First-principles data

crystal, symmetry, system, method, remark, result
SrHN, I4mm, -, PBEsol, -, incompressibility 62 GPa
HfZr2Pt3Ni3Zn3, Imm2, -, HSE12s, -, "near-Fermi-level density of states (DOS, window half-width ≈ 0.4 eV) 0.497 states/eV per atom"
NiPtF6, R-3, "+1.5% biaxial strain in the (10-10) plane, other dimensions held", SevenNet-0 (machine-learned potential), without LO-TO splitting, highest-frequency Γ mode without LO–TO splitting 580 cm^-1
L11 PtCu, R-3m, at 9 GPa, HSE06, -, cell volume per atom 13.2 A^3/atom
Pd4Ni, I4/mmm, -, PBEsol+DMFT, -, largest local d moment surviving at long times in the paramagnet 0.668 μ_B; largest instantaneous d-electron local moment 1.073 μ_B; mass enhancement m*/m 1.620
Fr2NaH3, I4/mmm, -, PBEsol, -, Debye temperature (elastic) 148.5 K
BaLu3, P4/mmm, -, HSE06, -, calculated VBM–CBM gap 0.00 eV
Zr2PdSi2, Immm, -, PBEsol, -, enthalpy of formation -1.02 eV per atom
MgHfZnGa, Pmmm, -, r2SCAN+SOC, -, enthalpy of formation -0.30 eV per atom
V2CuAl, I4/mmm, -, AM05, -, "near-Fermi-level density of states (DOS, window half-width ≈ 0.2 eV) 0.732 states/eV per atom; Fermi-surface average of vF 3.477 10⁵ m/s"
RbMgRhH6, F-43m, -, MACE-MPA-0 (machine-learned potential), -, lowest q = 0 optical phonon frequency ν_opt (minus sign if imaginary) -340.8 cm^-1
Zr2TiNi, P4/mmm, -, r2SCAN, -, a-axis lattice constant 3.171 Å; c-axis lattice parameter 7.216 Å; density 6.613 g/cc; average nearest-neighbor distance 2.827 Å
In6P3As2Sb, P-4m2, -, PBEsol, -, elastic constant C44 35.17 GPa; νH 0.299; HV (empirical estimate) 4.057 GPa; isotropic aggregate VP 4.223 km s⁻¹; polycrystalline transverse sound velocity 2.261 km s⁻¹; Debye temperature (elastic) 248.4 K
HfTiSi, P4/nmm, -, r2SCAN, -, phonon-induced electrical resistivity parallel to the basal plane at 300 K 27.48 uOhm cm; ρph(300 K) along c 65.20 uOhm cm; electron-phonon coupling strength λ 0.443; electron mean free path (EMFP) at 300 K 3.724 nm
CaZnCu, P4/nmm, -, AM05, -, "near-Fermi-level density of states (DOS, window half-width ≈ 0.2 eV) 0.485 states/eV per atom"
ReWS2Se2, Cm, -, HSE06, doubtful: it includes the strain energy of another functional's geometry, enthalpy of formation -0.49 eV per atom
ordered Ba0.25Ca0.75Se, Cmmm, -, PBEsol, -, static dielectric constant 13.7
MgTiCuZn, F-43m, -, PET-OMat-S (machine-learned potential), -, cell volume per atom 15.4 A^3/atom
Rb2PdH2, I4/mmm, -, sX-LDA, -, calculated VBM–CBM gap 1.68 eV
Y2AlAg, Fm-3m, -, r2SCAN, -, cell volume per atom 24.1 A^3/atom
ScTaAl4, F-43m, -, PET-MAD-S 1.6 (machine-learned potential), without LO-TO splitting, highest-frequency Γ mode without LO–TO splitting 540 cm^-1
RbCdClBr2, P21/m, ε_biax = -0.75% in the (001) plane, r2SCAN, -, a-axis lattice constant 8.607 Å; unit cell dimension b 4.233 Å; c-axis lattice parameter 9.030 Å; density 4.034 g/cc; average nearest-neighbor distance 2.760 Å; minimum distance from Br to its nearest neighbors 2.789 Å
KPd2P2, I4/mmm, -, HSE06, -, enthalpy of formation -0.50 eV per atom
MgSnO2, I4mm, -, MS2, -, calculated VBM–CBM gap 2.13 eV
PtCuPS2, Cmc21, -, HISS+SOC, -, calculated VBM–CBM gap 1.10 eV
Ba2NiGe, Cm, -, HSEsol, -, cell volume per atom 35.3 A^3/atom
AgZn2InSe4, I-42m, -, SCAN0, -, calculated VBM–CBM gap 2.43 eV
Sr5N2S2, C2/m, -, SevenNet-0+D3(BJ) (machine-learned potential), -, incompressibility 42 GPa
Mg2CaBN3, P63/mmc, "(0001) biaxial strain, ε∥ = -1.5%, ε⊥ = 0", PBEsol, -, "near-Fermi-level density of states (DOS, window half-width ≈ 0.4 eV) 0.198 states/eV per atom; E_strain 4.104 meV per atom; avg. in-plane stress (+ = tension) -3.204 GPa"
HfZr3Ge4Sb4, I4mm, -, PET-OMAD-S (machine-learned potential), -, polycrystalline transverse sound velocity 2.902 km s⁻¹; Debye temperature (elastic) 349.4 K
SrLa2Au, P4mm, -, PBEsol+D3(BJ), -, "near-Fermi-level density of states (DOS, window half-width ≈ 0.2 eV) 1.098 states/eV per atom"
InGa2Te2Se, Cm, ε_biax = -3% in the (001) plane, r2SCAN+D3(BJ), -, E_strain 8.803 meV per atom; avg. in-plane stress (+ = tension) -1.409 GPa